Relaxed structures from a DFT study of Sb on As's site at the Ga core of the 30° Shockley partial in GaAs (F-43m)

They can include metastable forms and reference structures, such as a clean host or a free molecule. Learned potentials proposed many of the starting structures, and made any amorphous part.

The defect in the dipole's cell (As287Ga288Sb), relaxed in r2SCAN:
576
Lattice="21.4436 -19.6645 0.9696 20.3312 19.6645 -0.8532 0 0 16.0337" pbc="T T T"
As 12.501 9.395 -0.352
Ga 28.722 10.223 -0.287
As 17.196 6.132 -0.184
As 24.15 6.123 -0.153
Ga 19.517 6.942 -0.152
Ga 26.455 6.939 -0.206
As 19.49 9.395 -0.164
As 26.425 9.39 -0.21
Ga 14.833 10.213 -0.231
Ga 21.806 10.208 -0.158
As 14.859 12.674 -0.203
Ga 24.116 13.479 -0.151
Ga 17.261 3.682 -0.119
Ga 24.216 3.671 -0.099
As 21.807 12.662 -0.122
Ga 17.192 13.486 -0.13
As 24.141 15.933 -0.075
Ga 22.022 0.399 0.044
As 17.271 15.941 -0.034
Ga 19.596 16.778 -0.014
As 12.969 -0.457 0.14
Ga 15.214 0.412 0.051
Ga 26.834 -2.857 0.246
Ga 12.987 -2.918 0.286
As 29.293 -6.937 0.402
As 31.641 -3.582 0.419
Ga 10.73 -6.306 0.469
Ga 31.621 -6.068 0.495
As 10.758 -3.897 0.475
As 8.392 -7.008 0.595
Ga 6.103 -2.9 0.72
Ga 34.004 -2.798 0.866
As 6.142 -0.426 0.86
Ga 3.905 0.444 0.967
As 41.232 -0.423 1.102
Ga 38.944 0.413 1.165
As 4.221 2.886 1.204
As 34.167 -0.357 1.278
Ga 6.582 3.688 1.267
As 6.637 6.145 1.369
Ga 34.489 3.751 1.509
As 34.526 6.192 1.537
Ga 8.983 6.93 1.557
Ga 11.33 10.253 1.618
As 11.428 2.808 1.683
As 32.189 2.997 1.674
As 13.692 6.125 1.724
Ga 29.907 6.996 1.671
As 29.891 9.435 1.693
As 9.584 -0.622 1.763
Ga 13.745 3.671 1.799
As 27.618 6.143 1.792
Ga 16.019 6.945 1.806
As 16.004 9.401 1.786
As 22.962 9.389 1.842
Ga 18.329 10.212 1.839
Ga 25.27 10.204 1.803
As 25.264 12.654 1.834
As 18.432 2.856 1.909
As 25.378 2.859 1.911
Ga 20.744 3.671 1.919
Ga 27.672 3.69 1.855
As 20.679 6.123 1.861
Ga 22.991 6.937 1.852
As 18.343 12.668 1.877
Ga 20.663 13.487 1.894
As 23.212 -0.419 2.048
As 30.04 -0.405 1.953
Ga 25.512 0.406 2.009
As 20.719 15.943 1.981
Ga 23.032 16.775 1.96
As 16.276 -0.418 2.112
Ga 11.767 0.395 2.075
Ga 18.573 0.408 2.068
As 18.734 -16.787 2.21
Ga 21.044 -15.956 2.176
As 21.033 -3.686 2.191
Ga 16.406 -2.87 2.215
Ga 23.342 -2.87 2.195
As 21.107 -13.501 2.251
Ga 16.498 -12.669 2.312
Ga 23.427 -12.683 2.261
As 16.501 -10.219 2.335
As 23.449 -10.227 2.289
Ga 18.809 -9.406 2.291
Ga 25.774 -9.413 2.332
As 18.787 -6.954 2.273
As 25.766 -6.956 2.306
Ga 21.098 -6.139 2.257
As 14.114 -3.705 2.305
As 28.046 -3.676 2.284
Ga 30.37 -2.819 2.335
Ga 14.155 -6.159 2.351
Ga 28.091 -6.132 2.378
Ga 9.558 -3.011 2.407
Ga 32.169 0.656 2.376
As 30.45 -10.258 2.484
Ga 11.876 -9.441 2.466
As 11.861 -6.999 2.495
As 32.795 -6.935 2.535
Ga 7.235 -6.201 2.614
As 7.254 -3.757 2.668
Ga 7.497 0.415 2.746
Ga 35.137 -6.148 2.757
As 35.194 -3.69 2.846
Ga 37.551 -2.888 2.94
As 2.838 -0.424 2.977
Ga 0.554 0.422 3.038
As 37.792 -0.435 3.148
Ga 35.508 0.367 3.246
As 7.798 2.828 3.259
As 35.617 2.857 3.461
Ga 10.171 3.587 3.608
As 10.165 6.072 3.594
Ga 33.378 6.99 3.561
As 12.497 9.405 3.649
Ga 31.081 3.847 3.689
As 31.049 6.262 3.679
Ga 12.494 6.93 3.699
Ga 28.736 10.224 3.718
As 14.929 2.849 3.845
As 28.837 2.865 3.84
As 17.192 6.124 3.826
Ga 26.461 6.955 3.8
As 19.493 9.392 3.844
As 26.43 9.405 3.797
Ga 14.829 10.221 3.777
As 14.848 12.684 3.807
As 21.914 2.855 3.933
Ga 17.254 3.67 3.894
Ga 24.215 3.673 3.908
As 24.157 6.127 3.854
Ga 19.513 6.938 3.858
Ga 21.809 10.21 3.85
As 21.82 12.666 3.884
Ga 17.181 13.489 3.882
Ga 24.133 13.487 3.856
As 24.189 15.946 3.929
Ga 22.055 0.404 4.041
Ga 28.909 0.383 3.975
As 17.238 15.945 3.976
Ga 19.566 16.776 3.996
As 19.762 -0.418 4.062
As 26.623 -0.42 4.054
Ga 15.057 0.407 4.086
As 22.187 -16.781 4.174
Ga 17.579 -15.963 4.232
Ga 24.515 -15.951 4.185
As 17.571 -3.692 4.216
As 24.524 -3.691 4.218
Ga 19.869 -2.869 4.184
As 12.732 -0.437 4.197
As 17.639 -13.504 4.299
As 24.585 -13.496 4.269
Ga 19.949 -12.683 4.264
Ga 26.917 -12.684 4.332
As 19.964 -10.227 4.292
Ga 22.281 -9.411 4.289
As 15.326 -6.965 4.34
As 22.263 -6.957 4.27
Ga 17.629 -6.143 4.279
Ga 24.583 -6.144 4.294
Ga 12.94 -2.886 4.299
Ga 26.842 -2.865 4.251
As 13.048 -10.24 4.438
As 26.951 -10.222 4.351
Ga 15.348 -9.413 4.351
As 29.298 -6.932 4.407
As 31.662 -3.584 4.395
Ga 29.285 -9.406 4.46
Ga 10.671 -6.142 4.487
Ga 31.63 -6.066 4.5
As 10.637 -3.663 4.499
As 8.384 -6.993 4.603
Ga 6.175 -2.902 4.721
As 6.42 -0.438 4.817
Ga 34.043 -2.844 4.858
Ga 4.095 0.418 4.938
Ga 32.253 0.65 4.859
As 41.155 -0.423 5.13
Ga 38.867 0.415 5.205
As 4.251 2.874 5.202
As 34.378 -0.43 5.276
Ga 6.599 3.678 5.26
As 6.648 6.139 5.365
Ga 34.51 3.752 5.485
As 34.534 6.193 5.544
As 32.227 2.975 5.637
Ga 8.988 6.93 5.558
Ga 11.33 10.255 5.624
As 11.386 2.784 5.713
As 13.681 6.107 5.731
Ga 29.902 7.005 5.71
As 29.889 9.442 5.714
Ga 13.725 3.645 5.813
Ga 27.664 3.692 5.822
As 27.613 6.146 5.796
Ga 16.011 6.935 5.813
As 16 9.394 5.789
Ga 18.328 10.207 5.844
Ga 25.269 10.199 5.814
As 25.258 12.648 5.85
As 30.237 -0.348 5.943
As 18.438 2.857 5.916
As 25.371 2.858 5.917
Ga 20.748 3.671 5.927
As 20.681 6.123 5.869
Ga 22.993 6.936 5.858
As 22.96 9.387 5.851
As 18.347 12.663 5.877
Ga 20.667 13.486 5.895
Ga 23.041 16.782 5.948
Ga 18.591 0.408 6.04
Ga 25.474 0.404 6.042
As 20.728 15.942 5.97
As 16.301 -0.423 6.06
As 23.185 -0.422 6.072
As 18.717 -16.786 6.222
Ga 21.033 -15.955 6.188
As 21.029 -3.688 6.202
Ga 16.408 -2.874 6.21
Ga 23.337 -2.873 6.198
As 21.101 -13.5 6.261
Ga 16.503 -12.667 6.318
Ga 23.421 -12.676 6.271
As 16.502 -10.218 6.347
As 23.45 -10.221 6.297
Ga 18.81 -9.406 6.302
Ga 25.777 -9.406 6.342
As 18.785 -6.954 6.287
As 25.774 -6.947 6.313
Ga 14.16 -6.163 6.345
Ga 21.096 -6.14 6.268
As 14.117 -3.71 6.284
As 28.07 -3.657 6.284
Ga 30.4 -2.783 6.3
Ga 11.626 0.383 6.271
Ga 11.875 -9.444 6.441
As 11.864 -7.003 6.436
Ga 28.102 -6.118 6.381
As 30.452 -10.259 6.489
As 32.791 -6.933 6.546
Ga 7.229 -6.214 6.633
Ga 9.525 -3.009 6.625
As 7.228 -3.774 6.715
Ga 35.132 -6.147 6.778
As 35.178 -3.688 6.883
As 2.875 -0.416 6.913
Ga 7.353 0.435 6.947
Ga 37.531 -2.877 6.96
Ga 0.585 0.422 6.991
As 37.707 -0.417 7.205
As 9.517 -0.616 7.255
Ga 35.41 0.444 7.336
As 7.759 2.853 7.287
As 35.6 2.902 7.481
Ga 10.149 3.602 7.63
As 10.156 6.08 7.604
Ga 33.37 6.995 7.566
As 12.502 9.392 7.646
Ga 31.085 3.726 7.676
As 31.069 6.18 7.677
Ga 12.493 6.923 7.703
Ga 28.722 10.223 7.73
As 28.806 2.9 7.832
As 17.196 6.133 7.833
Ga 26.456 6.938 7.811
As 26.425 9.389 7.808
Ga 14.833 10.214 7.782
As 14.86 12.675 7.811
Ga 28.983 0.462 7.895
As 14.949 2.85 7.851
As 21.911 2.851 7.944
Ga 17.261 3.682 7.898
Ga 24.216 3.671 7.917
As 24.15 6.123 7.864
Ga 19.517 6.942 7.866
As 19.489 9.395 7.854
Ga 21.806 10.208 7.859
As 21.807 12.662 7.895
Ga 17.193 13.487 7.883
Ga 24.116 13.479 7.866
As 24.141 15.933 7.941
As 26.69 -0.408 8.025
As 17.274 15.942 7.96
Ga 19.598 16.778 7.992
As 19.721 -0.416 8.081
Ga 15.214 0.412 8.069
Ga 22.022 0.399 8.06
As 22.195 -16.783 8.171
Ga 17.579 -15.958 8.247
Ga 24.523 -15.955 8.181
As 17.558 -3.687 8.227
As 24.521 -3.686 8.217
Ga 19.862 -2.867 8.194
Ga 26.834 -2.858 8.237
As 12.969 -0.458 8.158
As 17.638 -13.501 8.31
As 24.588 -13.5 8.268
Ga 19.948 -12.682 8.275
Ga 26.922 -12.695 8.333
As 19.967 -10.227 8.3
Ga 22.282 -9.41 8.299
As 22.268 -6.955 8.278
Ga 17.617 -6.14 8.289
Ga 24.588 -6.141 8.3
Ga 12.987 -2.918 8.304
As 13.027 -10.22 8.446
As 26.951 -10.231 8.357
Ga 15.336 -9.412 8.36
As 15.311 -6.96 8.351
As 29.293 -6.938 8.414
As 31.642 -3.581 8.375
Ga 29.285 -9.413 8.467
Ga 10.73 -6.306 8.486
Ga 31.62 -6.067 8.51
As 10.758 -3.897 8.493
As 8.392 -7.008 8.612
Ga 6.103 -2.901 8.736
Ga 34.004 -2.803 8.884
As 6.142 -0.427 8.876
Ga 3.905 0.443 8.983
As 41.23 -0.423 9.115
Ga 38.94 0.413 9.177
As 4.221 2.885 9.22
As 34.166 -0.363 9.303
Ga 6.582 3.685 9.283
As 6.636 6.142 9.385
Ga 34.488 3.751 9.52
As 34.525 6.192 9.551
Ga 8.982 6.926 9.572
Ga 11.339 10.231 9.621
As 11.428 2.808 9.699
As 32.19 2.992 9.694
As 13.691 6.127 9.737
Ga 29.908 6.994 9.689
As 29.891 9.434 9.711
As 9.584 -0.623 9.781
Ga 13.744 3.672 9.814
As 27.62 6.137 9.807
Ga 16.018 6.945 9.822
As 16.002 9.401 9.801
Ga 25.27 10.203 9.82
As 30.021 -0.367 9.949
As 18.432 2.857 9.926
As 25.38 2.857 9.926
Ga 20.744 3.671 9.936
Ga 27.676 3.681 9.866
As 20.679 6.123 9.878
Ga 22.992 6.937 9.869
As 22.961 9.389 9.859
Ga 18.327 10.214 9.855
As 18.343 12.67 9.892
As 25.263 12.654 9.851
Ga 20.662 13.488 9.91
Ga 25.515 0.404 10.021
As 20.716 15.944 9.994
Ga 23.03 16.775 9.975
As 16.276 -0.417 10.13
As 23.215 -0.42 10.063
Ga 11.766 0.395 10.092
Ga 18.574 0.408 10.085
As 18.733 -16.787 10.224
Ga 21.044 -15.957 10.191
As 21.038 -3.686 10.206
Ga 16.407 -2.869 10.232
Ga 23.35 -2.871 10.207
Ga 30.301 -2.775 10.224
As 21.106 -13.502 10.267
Ga 16.497 -12.669 10.328
Ga 23.425 -12.685 10.277
As 23.447 -10.229 10.305
Ga 18.81 -9.406 10.307
Ga 25.772 -9.416 10.348
As 18.788 -6.954 10.29
As 25.765 -6.959 10.321
Ga 21.099 -6.139 10.273
As 14.115 -3.705 10.323
As 28.015 -3.68 10.278
As 16.501 -10.219 10.351
Ga 14.155 -6.159 10.368
Ga 28.092 -6.138 10.389
Ga 9.557 -3.011 10.424
Ga 32.168 0.648 10.396
As 30.45 -10.264 10.5
Ga 11.875 -9.442 10.483
As 11.861 -6.999 10.512
As 32.807 -6.967 10.535
Ga 7.234 -6.201 10.631
As 7.252 -3.757 10.686
Ga 35.142 -6.15 10.776
Ga 7.496 0.414 10.763
As 35.233 -3.69 10.852
Ga 37.578 -2.891 10.94
As 2.836 -0.425 10.992
Ga 0.552 0.42 11.053
As 37.799 -0.435 11.163
Ga 35.521 0.384 11.258
As 7.797 2.827 11.276
As 35.622 2.868 11.473
Ga 10.17 3.586 11.625
As 10.164 6.07 11.611
Ga 33.378 6.989 11.578
Ga 31.084 3.845 11.708
As 31.05 6.26 11.697
Ga 12.495 6.927 11.716
As 12.496 9.4 11.666
Ga 28.736 10.223 11.735
As 17.19 6.125 11.843
Ga 26.463 6.95 11.816
As 26.431 9.401 11.814
Ga 14.828 10.218 11.794
As 14.852 12.681 11.824
As 14.927 2.852 11.862
As 21.916 2.854 11.95
As 28.838 2.866 11.86
Ga 17.253 3.671 11.911
Ga 24.218 3.671 11.924
As 24.158 6.125 11.87
Ga 19.512 6.939 11.875
As 19.49 9.394 11.861
Ga 21.808 10.211 11.867
As 21.818 12.667 11.901
Ga 17.184 13.491 11.9
Ga 24.131 13.488 11.873
As 24.184 15.947 11.947
Ga 28.905 0.386 12
As 17.243 15.947 11.993
Ga 19.569 16.775 12.013
As 19.765 -0.418 12.079
As 26.621 -0.418 12.072
Ga 15.057 0.409 12.103
Ga 22.059 0.403 12.058
As 22.184 -16.784 12.19
Ga 17.584 -15.959 12.247
Ga 24.512 -15.955 12.201
As 17.575 -3.691 12.233
As 24.526 -3.691 12.235
Ga 19.875 -2.869 12.201
As 12.732 -0.437 12.214
As 17.641 -13.501 12.315
As 24.58 -13.502 12.285
Ga 19.951 -12.682 12.28
Ga 26.911 -12.694 12.348
As 19.965 -10.226 12.308
Ga 22.281 -9.41 12.306
As 22.264 -6.956 12.287
Ga 17.63 -6.143 12.295
Ga 24.585 -6.145 12.311
Ga 12.94 -2.885 12.316
Ga 26.843 -2.861 12.266
As 26.94 -10.236 12.367
Ga 15.348 -9.413 12.367
As 15.327 -6.965 12.357
As 29.282 -6.963 12.424
Sb 31.671 -3.563 12.389
As 13.049 -10.241 12.454
Ga 29.272 -9.428 12.476
Ga 31.632 -6.185 12.518
Ga 10.671 -6.143 12.503
As 10.637 -3.663 12.516
As 8.384 -6.993 12.62
Ga 6.172 -2.902 12.738
As 6.418 -0.438 12.834
Ga 34.172 -2.803 12.892
Ga 32.255 0.636 12.883
Ga 4.092 0.416 12.955
As 41.159 -0.424 13.147
Ga 38.872 0.416 13.221
As 4.249 2.873 13.219
As 34.41 -0.393 13.3
Ga 6.597 3.675 13.277
As 6.646 6.136 13.382
Ga 34.511 3.752 13.502
As 34.534 6.193 13.561
Ga 8.987 6.926 13.576
As 11.386 2.785 13.731
As 32.229 2.969 13.655
Ga 29.902 7.005 13.726
As 29.889 9.442 13.73
Ga 11.335 10.235 13.654
Ga 13.724 3.648 13.832
Ga 27.666 3.689 13.845
As 13.678 6.11 13.752
As 27.614 6.143 13.815
Ga 16.01 6.935 13.831
As 15.999 9.394 13.808
Ga 25.269 10.198 13.83
As 18.438 2.857 13.932
As 25.372 2.857 13.936
Ga 20.748 3.671 13.943
As 20.681 6.123 13.885
Ga 22.993 6.935 13.874
As 22.96 9.387 13.867
Ga 18.326 10.208 13.862
As 25.258 12.648 13.866
As 18.346 12.664 13.897
Ga 20.665 13.487 13.914
As 30.225 -0.324 13.986
As 20.723 15.943 13.993
Ga 23.038 16.781 13.968
As 16.302 -0.422 14.076
As 23.188 -0.423 14.091
Ga 18.592 0.408 14.056
Ga 25.478 0.403 14.065
As 18.718 -16.785 14.238
Ga 21.033 -15.955 14.205
As 21.035 -3.687 14.22
Ga 16.409 -2.874 14.225
Ga 23.345 -2.873 14.219
As 21.101 -13.5 14.278
Ga 16.504 -12.666 14.335
Ga 23.421 -12.677 14.288
As 23.448 -10.221 14.314
Ga 18.811 -9.405 14.319
As 18.786 -6.953 14.304
As 25.774 -6.948 14.331
Ga 21.097 -6.14 14.285
As 14.118 -3.71 14.3
As 28.042 -3.658 14.32
Ga 11.625 0.384 14.288
As 16.503 -10.217 14.364
Ga 25.775 -9.408 14.36
Ga 14.16 -6.163 14.362
Ga 28.105 -6.123 14.402
Ga 30.338 -2.744 14.43
As 30.451 -10.264 14.507
Ga 11.876 -9.445 14.458
As 11.864 -7.004 14.453
As 32.799 -6.962 14.579
Ga 7.228 -6.214 14.65
Ga 9.524 -3.009 14.641
As 7.226 -3.774 14.732
Ga 35.136 -6.152 14.793
As 35.213 -3.691 14.923
As 2.875 -0.416 14.931
Ga 37.553 -2.878 14.992
Ga 0.586 0.422 15.01
Ga 7.352 0.435 14.964
As 37.719 -0.416 15.225
As 9.517 -0.615 15.271
As 7.759 2.853 15.305
Ga 35.431 0.461 15.361
As 35.606 2.914 15.502
Ga 10.149 3.602 15.648
As 10.156 6.08 15.623
Ga 33.371 6.994 15.584
Ga 31.085 3.729 15.691
As 31.07 6.181 15.694
Ga 12.492 6.925 15.729
Ga 28.984 0.466 15.942
As 14.949 2.851 15.868
As 28.806 2.905 15.863
As 21.911 2.851 15.961
As 19.721 -0.416 16.097
As 26.692 -0.407 16.052
As 22.194 -16.783 16.189
Ga 24.523 -15.955 16.199
As 17.558 -3.687 16.243
As 24.522 -3.685 16.248
Ga 19.861 -2.867 16.21
Ga 17.585 -15.953 16.266
As 17.64 -13.498 16.327
As 24.588 -13.499 16.285
Ga 19.951 -12.68 16.292
Ga 26.922 -12.695 16.35
As 19.968 -10.225 16.318
Ga 22.283 -9.409 16.316
As 22.269 -6.954 16.295
Ga 17.617 -6.14 16.306
Ga 24.589 -6.14 16.318
As 26.951 -10.231 16.374
Ga 15.337 -9.412 16.377
As 15.311 -6.96 16.368
As 13.028 -10.22 16.463
Ga 29.285 -9.412 16.483
